Simulation summary

formula	case	functional	remark	core-level N 1s binding energy (from the vacuum level of the adsorbate-free surface, calibrated to one measured line) [eV]
hydroxylated m-HfO<sub>2</sub>(001) at a bridging OH coverage of 7.6 nm⁻²	N atom (bonded to 2 C and Hf; one of 2 alike) of intact adsorbed Hf(NMe2)4, coverage 0.95 per nm²	HSE06 ΔSCF on r2SCAN+rVV10 geometries	its lab check passed, but had no case like this; at best metastable, as a reacted form is lower	402.72